Formula  Case  Method  Remark  On-site force constant of C (softest direction) [eV/Å²]  On-site force constant of C (intermediate direction) [eV/Å²]  On-site force constant of C (stiffest direction) [eV/Å²]
argutite (GeO₂)  C substitutional on O, charge -1, 1 unpaired electron  HSE06  -  8.0  29.7  44.7
B4 ZnO  C substitutional on O, charge +4, C relaxed off the site, like an interstitial beside a vacancy  r2SCAN  rough, as an atom is too loosely held to be harmonic  1.8  4.0  102